Calculated properties

| Crystal | Space group | Theory | Result |
|---|---|---|---|
| trigonal Nb<sub>6</sub>C<sub>2</sub>N | P-3m1 | r2SCAN | resistivity–mean free path product along the worst axis 41.6 ×10⁻¹⁶ Ω m² |
| tetragonal Rh<sub>2</sub>FeIn | P4/mmm | r2SCAN | resistivity–mean free path product along the worst axis 26.5 ×10⁻¹⁶ Ω m² |
| Zr2Ni3Ir3 | Pmmm | r2SCAN | resistivity–mean free path product along the worst axis 23.1 ×10⁻¹⁶ Ω m²; transport spin polarization P<sub>t</sub> -12 % |
| tetragonal Sr<sub>2</sub>Pt<sub>3</sub>ZnSn<sub>4</sub> | P-4m2 | r2SCAN | resistivity–mean free path product along the worst axis 25.3 ×10⁻¹⁶ Ω m² |
| Co2PdTe6 | P-31m | r2SCAN+rVV10 | resistivity–mean free path product along the worst axis 25.8 ×10⁻¹⁶ Ω m² |
| tetragonal Ba<sub>2</sub>RhAuGe | P4/nmm | r2SCAN | resistivity–mean free path product along the worst axis 49.8 ×10⁻¹⁶ Ω m² |
| orthorhombic Ba<sub>2</sub>Pd<sub>4</sub>Sn<sub>3</sub> | Cmce | r2SCAN | resistivity–mean free path product along the worst axis 29.7 ×10⁻¹⁶ Ω m² |
| orthorhombic FeNi | Pmmn | r2SCAN | resistivity–mean free path product along the worst axis 12.7 ×10⁻¹⁶ Ω m²; transport spin polarization P<sub>t</sub> 63 % |
| tetragonal LaOs<sub>2</sub>Si<sub>2</sub> | I4/mmm | r2SCAN | resistivity–mean free path product along the worst axis 23.5 ×10⁻¹⁶ Ω m² |
| Pd2RhTe4 | C2/m | r2SCAN | resistivity–mean free path product along the worst axis 27.2 ×10⁻¹⁶ Ω m² |
| CaAs2 | Cmcm | r2SCAN | resistivity–mean free path product along the worst axis 282 ×10⁻¹⁶ Ω m² |
| monoclinic Pd<sub>5</sub>Cu<sub>2</sub>Zn<sub>2</sub> | Cm | r2SCAN | resistivity–mean free path product along the worst axis 18.4 ×10⁻¹⁶ Ω m² |